Computed values

r2SCAN meta-GGA run on Sc2CuAuC (space group P4/mmm, no. 123) finished: electric field gradient V_zz at Sc = -10.1 ×10²¹ V/m², scandium electric field gradient (EFG) asymmetry parameter = 0.01, magnitude of C_Q(Sc) = 53.6 MHz, highest zero-field quadrupole resonance frequency of the Sc nuclei = 11.5 MHz, electric field gradient V_zz at Cu = -8.31 ×10²¹ V/m², copper electric field gradient (EFG) asymmetry parameter = 0.00
r²SCAN+rVV10 run on Ba6RhO (space group P-31m) finished: elastic modulus c11 = 20.3 GPa, elastic modulus c12 = 6.4 GPa, elastic modulus c13 = 3.7 GPa, elastic modulus c33 = 44.6 GPa, elastic modulus c44 = 2.6 GPa, elastic modulus c15 = 3.0 GPa
r2SCAN meta-GGA run on Hf5Ge4 (space group P63/mcm, no. 193) finished: bare conduction-electron plasma energy E_p = 3.36 eV, minimum unscreened plasma energy over polarizations = 2.63 eV, lowest volume plasmon energy E_p = 18.57 eV, solar absorptance at zero transmittance = 47 %, visible light transmittance of a 10 nm film = 22 %, width of the hyperbolic region = 0.00 eV
r²SCAN+rVV10 run on Ba2MgPd3Sb4 (space group P-4m2, no. 115) finished: average interband dielectric loss factor ε″ over the 800–2500 nm band = 24
r2SCAN meta-GGA run on AcHS (space group P63/mmc, no. 194) finished: electric field gradient V_zz at Ac = 22.0 ×10²¹ V/m², actinium electric field gradient (EFG) asymmetry parameter = 0.00, electric field gradient V_zz at H = -0.35 ×10²¹ V/m², hydrogen electric field gradient (EFG) asymmetry parameter = 0.00, magnitude of C_Q(H) = 0.024 MHz, highest zero-field quadrupole resonance frequency of the H nuclei = 0.018 MHz
r2SCAN meta-GGA run on Ti2CoAg (space group P4/mmm, no. 123) finished: width of the hyperbolic region = 0.00 eV, average interband dielectric loss factor ε″ over the 800–2500 nm band = 35
r2SCAN meta-GGA run on YScTeSe (space group R3m, no. 160) finished: ε_2 at 3 eV excluding the intraband (Drude) term = 5.7, ε_2 at 5 eV excluding the intraband (Drude) term = 7.3
r2SCAN meta-GGA run on LiTaOsSi (space group F-43m, no. 216) finished: VB1–VB2 splitting = 0.00 eV
r2SCAN meta-GGA run on Y2RhB10 (space group Pbam, no. 55) finished: yttrium 4d density of states at the Fermi energy per eV per yttrium atom = 0.35, rhodium 4d density of states at the Fermi energy per eV per rhodium atom = 0.35, boron 2p density of states at the Fermi energy per eV per boron atom = 0.087
r2SCAN meta-GGA run on CrRhAs2 (space group Pmn21, no. 31) finished: As 4p orbital occupancy per atom = 3.5, E_F-referenced center of mass of the occupied As 4p partial DOS = -4.31 eV
r2SCAN meta-GGA run on LaFeGaAl2 (space group P4/mmm, no. 123) finished: largest spin magnetic moment in an atom-centered sphere = 1.33 μB
r2SCAN meta-GGA run on HfCo6P4 (space group P-6m2, no. 187) finished: minimum Co–P interatomic distance = 2.17 angstrom, minimum Hf–P interatomic distance = 2.72 angstrom
r2SCAN meta-GGA run on Y2Pd4CuAs3 (space group P-4m2, no. 115) finished: ⟨q_Bader⟩(Y) = 1.82 e, ⟨q_Bader⟩(Pd) = -0.56 e, ⟨q_Bader⟩(Cu) = 0.05 e, ⟨q_Bader⟩(As) = -0.49 e
r2SCAN meta-GGA run on Ca4RuSn (space group C2/c, no. 15) finished: spontaneous magnetization = 0.040 T, spin polarization at the Fermi level = 48 %
HSE06 hybrid DFT run on BaCu3S3 (space group R-3, no. 148) finished: calculated E_gap = 0.0 eV
r2SCAN meta-GGA run on BaPdZnIn2 (space group P4/nmm, no. 129) finished: width of the hyperbolic region = 0.00 eV, average interband dielectric loss factor ε″ over the 800–2500 nm band = 40